DFT results

| compound | space group | case | functional | remark | result |
|---|---|---|---|---|---|
| intermetallic Y<sub>2</sub>Ti<sub>2</sub>Rh<sub>3</sub> | R-3m | lattice fixed to that of Y<sub>2</sub>Hf<sub>2</sub>Rh<sub>3</sub> | PBEsol+DMFT | - | maximum PM-phase persistent d-shell moment 0.121 Bohr magnetons; max. instantaneous d moment 1.567 Bohr magnetons; quasiparticle mass enhancement 1.096 |
| ScMn2Al4 | I4/mmm | - | PBEsol+DMFT | - | maximum PM-phase persistent d-shell moment 1.964 Bohr magnetons; max. instantaneous d moment 2.674 Bohr magnetons |
| VCu2Ge | I4/mmm | - | PBEsol+DMFT | - | maximum PM-phase persistent d-shell moment 1.114 Bohr magnetons; max. instantaneous d moment 2.203 Bohr magnetons; quasiparticle mass enhancement 1.952 |
| silver(I) dichromate | C2/m | - | PBEsol+DMFT | - | maximum PM-phase persistent d-shell moment 0.044 Bohr magnetons; max. instantaneous d moment 1.713 Bohr magnetons |
| ruthenium titanium oxide (RuTi<sub>2</sub>O<sub>6</sub>) | P312 | - | PBEsol+DMFT | - | maximum PM-phase persistent d-shell moment 1.579 Bohr magnetons; max. instantaneous d moment 2.013 Bohr magnetons |
| intermetallic RuPtAl<sub>2</sub> | Cmcm | - | PBEsol+DMFT | - | maximum PM-phase persistent d-shell moment 0.069 Bohr magnetons; max. instantaneous d moment 1.355 Bohr magnetons; quasiparticle mass enhancement 1.079 |
| LaRuN2 | P3121 | on the lattice of LaFeN2 | PBEsol+DMFT | - | maximum PM-phase persistent d-shell moment 0.191 Bohr magnetons; max. instantaneous d moment 1.605 Bohr magnetons; quasiparticle mass enhancement 1.136 |
| lutetium vanadium oxide (Lu<sub>2</sub>V<sub>2</sub>O<sub>7</sub>) | Fd-3m | lattice fixed to that of Lu<sub>2</sub>Zr<sub>2</sub>O<sub>7</sub> | PBEsol+DMFT | - | maximum PM-phase persistent d-shell moment 1.018 Bohr magnetons; max. instantaneous d moment 1.537 Bohr magnetons |
| yttrium titanium bromide (YTiBr<sub>6</sub>) | Fm-3m | - | PBEsol+DMFT | - | maximum PM-phase persistent d-shell moment 0.997 Bohr magnetons; max. instantaneous d moment 1.435 Bohr magnetons |
| magnesium manganese oxide (Mg<sub>3</sub>MnO<sub>4</sub>) | Cmmm | - | PBEsol+DMFT | - | maximum PM-phase persistent d-shell moment 4.836 Bohr magnetons; max. instantaneous d moment 4.852 Bohr magnetons |
| intermetallic Ru<sub>3</sub>CoPt<sub>2</sub>Ni<sub>2</sub> | Pmmm | - | PBEsol+DMFT | - | maximum PM-phase persistent d-shell moment 0.702 Bohr magnetons; max. instantaneous d moment 1.607 Bohr magnetons; quasiparticle mass enhancement 1.584 |
| RuPd3Co2 | P3m1 | - | PBEsol+DMFT | - | maximum PM-phase persistent d-shell moment 1.591 Bohr magnetons; max. instantaneous d moment 1.915 Bohr magnetons; quasiparticle mass enhancement 2.987 |
| intermetallic LuCoPb | P6<sub>3</sub>/mmc | - | PBEsol+DMFT | - | maximum PM-phase persistent d-shell moment 0.464 Bohr magnetons; max. instantaneous d moment 1.498 Bohr magnetons; quasiparticle mass enhancement 1.742 |
| intermetallic Mn<sub>12</sub>Sn<sub>5</sub> | R32 | lattice fixed to that of Mn<sub>12</sub>Ge<sub>5</sub> | PBEsol+DMFT | - | maximum PM-phase persistent d-shell moment 1.468 Bohr magnetons; max. instantaneous d moment 2.359 Bohr magnetons; quasiparticle mass enhancement 3.079 |
| molybdenum tantalum sulfide (MoTaS<sub>4</sub>) | P-6m2 | under uniaxial strain of -1.5% in the [0001] direction, other dimensions fixed | PBEsol+DMFT | - | maximum PM-phase persistent d-shell moment 0.000 Bohr magnetons; max. instantaneous d moment 1.740 Bohr magnetons; quasiparticle mass enhancement 1.006 |
| intermetallic MnNi<sub>2</sub>Al<sub>3</sub> | P4/mmm | - | PBEsol+DMFT | not the ground state | maximum PM-phase persistent d-shell moment 2.148 Bohr magnetons; max. instantaneous d moment 2.691 Bohr magnetons |
| TaNi | Pm-3m | on the lattice of TaCu | PBEsol+DMFT | - | maximum PM-phase persistent d-shell moment 0.148 Bohr magnetons; max. instantaneous d moment 1.064 Bohr magnetons; quasiparticle mass enhancement 1.216 |
| intermetallic Co<sub>2</sub>Ni<sub>3</sub>Pd<sub>3</sub> | P2/m | -2% uniaxial deformation along [010] | PBEsol+DMFT | - | maximum PM-phase persistent d-shell moment 1.524 Bohr magnetons; max. instantaneous d moment 1.871 Bohr magnetons; quasiparticle mass enhancement 3.339 |
| copper gallium sulfide (Cu<sub>2</sub>Ga<sub>2</sub>S<sub>5</sub>) | P6<sub>3</sub>/mmc | - | PBEsol+DMFT | - | maximum PM-phase persistent d-shell moment 0.050 Bohr magnetons; max. instantaneous d moment 0.527 Bohr magnetons; quasiparticle mass enhancement 1.038 |
| intermetallic IrMn | P4/mmm | shear strain of +3.6% between the [110] and [001] directions | PBEsol+DMFT | - | maximum PM-phase persistent d-shell moment 1.783 Bohr magnetons; max. instantaneous d moment 2.637 Bohr magnetons; quasiparticle mass enhancement 3.503 |
| InNTi<sub>2</sub> MAX phase | - | (10-10) in-plane biaxial strain of -0.8% | PBEsol+DMFT | - | maximum PM-phase persistent d-shell moment 0.107 Bohr magnetons; max. instantaneous d moment 1.562 Bohr magnetons; quasiparticle mass enhancement 1.208 |
| intermetallic Sc<sub>2</sub>MnCuIn<sub>4</sub> | Amm2 | - | PBEsol+DMFT | - | maximum PM-phase persistent d-shell moment 2.852 Bohr magnetons; max. instantaneous d moment 3.155 Bohr magnetons |
| FeNi12Ag3 | P4/mmm | - | PBEsol+DMFT | - | maximum PM-phase persistent d-shell moment 2.437 Bohr magnetons; max. instantaneous d moment 2.682 Bohr magnetons |
| intermetallic Ni<sub>5</sub>Ag<sub>3</sub> | Fmmm | -3.6% uniaxial deformation along [100] | PBEsol+DMFT | - | maximum PM-phase persistent d-shell moment 0.446 Bohr magnetons; max. instantaneous d moment 1.020 Bohr magnetons; quasiparticle mass enhancement 3.002 |
| OPrSe<sub>2</sub>V | C2/m | (001) in-plane biaxial strain of -1% | PBEsol+DMFT | - | maximum PM-phase persistent d-shell moment 2.130 Bohr magnetons; max. instantaneous d moment 2.513 Bohr magnetons |
| intermetallic Co<sub>2</sub>AuSn | P4/mmm | - | PBEsol+DMFT | - | maximum PM-phase persistent d-shell moment 0.559 Bohr magnetons; max. instantaneous d moment 1.480 Bohr magnetons; quasiparticle mass enhancement 2.020 |
| vanadium tantalum niobium carbide (V<sub>2</sub>Ta<sub>3</sub>Nb<sub>2</sub>C<sub>7</sub>) | R3m | - | PBEsol+DMFT | - | maximum PM-phase persistent d-shell moment 0.186 Bohr magnetons; max. instantaneous d moment 1.774 Bohr magnetons; quasiparticle mass enhancement 1.127 |
| intermetallic W<sub>2</sub>CoAl<sub>3</sub> | R-3m | (0001) in-plane biaxial strain of -1.5% | PBEsol+DMFT | - | maximum PM-phase persistent d-shell moment 0.088 Bohr magnetons; max. instantaneous d moment 1.339 Bohr magnetons; quasiparticle mass enhancement 1.152 |
| intermetallic MnCoPtAl | F-43m | (110)-plane biaxial strain: +1%, cell clamped out of plane | PBEsol+DMFT | - | maximum PM-phase persistent d-shell moment 3.664 Bohr magnetons; max. instantaneous d moment 3.801 Bohr magnetons |
| intermetallic VCuZn<sub>2</sub> | P4/mmm | - | PBEsol+DMFT | not the ground state | maximum PM-phase persistent d-shell moment 2.055 Bohr magnetons; max. instantaneous d moment 2.755 Bohr magnetons |
| intermetallic Ru<sub>2</sub>CoAl<sub>4</sub> | P4/mmm | - | PBEsol+DMFT | - | maximum PM-phase persistent d-shell moment 0.061 Bohr magnetons; max. instantaneous d moment 1.355 Bohr magnetons; quasiparticle mass enhancement 1.139 |
| BaOPdS<sub>2</sub> | Cmcm | - | PBEsol+DMFT | - | maximum PM-phase persistent d-shell moment 0.132 Bohr magnetons; max. instantaneous d moment 0.964 Bohr magnetons; quasiparticle mass enhancement 1.099 |